formula, symmetry, system, theory, remark, result
a-SiO2 with a low mass density, -, "reaction Si-O + H2 → Si-H + H-O of one molecule with one Si-O bond, single typical site: bond length 1.61 Å, Si under attack with 4 O neighbors, departing O with 2 Si neighbors and a bond angle of 146°", transition-state theory on r²SCAN+rVV10, not checked against measurements; the glass is a bond-switching model; may be several orders of magnitude too high; the attacked bond doesn't fully break; no tunnelling or back reaction, "common logarithm of the rate constant in s⁻¹ at T = 25 °C, given a molecule neighboring the bond -33.4; base-10 logarithm of the per-bond reaction rate in s⁻¹ under equilibrium with the gas phase (p = 1 bar, T = 25 °C) -37.4"
3C-SiC, F-43m, "B on C's site, net spin 2 μB at charge +1 and 1 μB at charge 0", DFT (r2SCAN), one charge would lose its carrier to a band; this method missed its lab check, (1+/0) charge transition level above the VBM -0.01 eV; (1+/0) charge transition level below the CBM 1.74 eV
shorted metal-ferroelectric-metal structure of Pca2_1 HfO2(111) with Ru(0001) as top and bottom electrodes, -, "6 cation planes thick, hcp Ru strained to fit the film, abrupt single-domain model, polarization counted from cubic fluorite, with 1/2 N added for each outermost cation at its top interface", TASK on r²SCAN+rVV10 geometries, not checked against measurements, "up-minus-down polarization difference in n-type SBH, averaged over both electrodes -0.08 eV"
Al_1 on Au(100), -, -, DFT-PBEsol, the same calculation in r2SCAN+rVV10 missed its lab check on metal adatoms, energy change on adsorbing an isolated atom on the surface (negative if bound) -4.581 eV
HfC, Fm-3m, "interstitial Cl, another low site, Cl takes a site of C and pushes that atom out, Cl next to 6 Hf and 6 C, host C displaced off the lattice sites, 0.04 Å from the nearest ideal C site", DFT (r2SCAN), -, minimum Cl-Hf distance 2.52 angstrom; minimum Cl-C distance 2.77 angstrom
Cu(Me-amd) + NH2 → Cu(CH3NC(CH3)NCH2) + NH3 in the gas phase, -, "Me-amd: N,N'-dimethylacetamidinate", ωB97X-D3(BJ), -, first product's Hirshfeld charge on copper 0.34 e; N-H bond length in the second product (bond formed by the reaction) 1.01 angstrom; N–H Mayer bond order in the second product (new bond) 1.00; Hirshfeld partial charge q(N) in the second product -0.33 e
"MgZnO2:Mo (space group Pmc2₁) with Mo substituting 12.5% of Mg, [Mo_Mg] = 2.6×10²¹ cm⁻³", -, "ordered alloy, periodic array of neutral dopants, at the undoped r2SCAN lattice, site symmetry 1, no spin-orbit coupling", HSE06 on r²SCAN geometries, "not checked against measurements; the host is distorted throughout the cell; another form is close in energy, and other methods may prefer it", total spin moment per impurity 2 μ_B; Mo magnetic moment 1.67 μ_B; local magnetic moment on the neighbors of Mo 0.13 μ_B
"SiHI2 adsorbed on CsCl-type RuSi(110), Ru/Si termination, Si precoverage 14.4 nm⁻²", -, 0.97 nm² surface supercell, r²SCAN+rVV10//rev-vdW-DF2, the same calculation in rev-vdW-DF2 missed its lab check on clean surfaces, "formation energy relative to HI(g), SiH4(g) and H2(g) -2.23 eV; ΔΔE_ads vs. clean surface (positive = weaker binding) 1.41 eV"
gas-phase dissociative electron attachment e⁻ + Ti(MeCp)H3 → TiH3⁻ + MeCp, -, -, CCSD(T)//ωB97X-D3(BJ), not checked against measurements; some of this molecule's thresholds have a large triples correction, 0 K thermochemical limit for the reaction 3.18 eV
an α-In2Se3-type monolayer of AlInSeTe2 (Te-Al-Se-In-Te from the bottom), -, "relaxed from a polar start, fourfold metal below and sixfold above", PBEsol with spin-orbit coupling, not checked against measurements, "valence band maximum at the Γ point with respect to the top-surface vacuum level -5.040 eV; conduction-band minimum E_CBM at fractional position 0.95 along Γ→M, with the vacuum level above set to zero -4.596 eV"
oxygen vacancy close to the Si(001)–SiO2 interface in structural model 3, -, "interface 1, depth 4.2 Å into a-SiO2, 2 silicon neighbors", DFT (r2SCAN), one site in one model; shallow levels aren't counted, charge state stable for all Fermi levels in the Si band gap 0.00 e
"fluorine-terminated rutile SnO2(110), terminal F 4.7 nm⁻², bridging F 4.7 nm⁻²", -, "etch step *SnF2 + HCl(g) → *SnF2-Cl + H (on 1 O) (HCl splitting its H-Cl bond), site Sn initially bonded to O at 2.02, 2.02, 2.03, 2.03 Å and F at 2.08, 2.08 Å, 1.29 nm² cell", RPBE//r²SCAN+rVV10, "not checked against measurements; may be too low, as electrons may enter the slab's coarsely sampled conduction band; sensitive to the slab's thickness", activation energy from the adsorbed state 1.76 eV; overall barrier height (largest energy of any state relative to any preceding state) 1.82 eV